With r2SCAN, we obtain for the titanium silicide Ti2Si5 [#115] a mean atomic volume of 15.0 Å3/atom.